MACE-MPA-0 (machine-learned potential) run on ScAlO3 (space group R3c) finished: Hill shear modulus = 102.8 GPa, modulus of elasticity (Hill average) = 259.0 GPa, elastic stiffness coefficient c11 = 367.7 GPa, elastic stiffness coefficient c12 = 159.9 GPa, elastic stiffness coefficient c13 = 91.52 GPa, elastic stiffness coefficient c33 = 249.1 GPa; vs experiment: ScAlO3 (perovskite, Pnma): shear modulus = 140 GPa (isotropic aggregate)
MACE-MPA-0 (machine-learned potential) run on TiMo2SnS8 (space group C2/m) finished: Hill shear modulus = 23.62 GPa, modulus of elasticity (Hill average) = 60.37 GPa
SevenNet-0+D3(BJ) (machine-learned potential) run on SnSiO4 (space group F-43m) finished: Hill shear modulus = 23.31 GPa, modulus of elasticity (Hill average) = 65.06 GPa, elastic stiffness coefficient c11 = 120.0 GPa, elastic stiffness coefficient c12 = 95.81 GPa, elastic stiffness coefficient c44 = 36.14 GPa, polycrystalline Poisson's ratio ν (Hill average) = 0.396
SevenNet-l3i5 (machine-learned potential) run on Rb2KCrF6 (space group Fm-3m) finished: Hill shear modulus = 13.00 GPa, modulus of elasticity (Hill average) = 34.60 GPa, elastic stiffness coefficient c11 = 73.70 GPa, elastic stiffness coefficient c12 = 14.35 GPa, elastic stiffness coefficient c44 = 6.91 GPa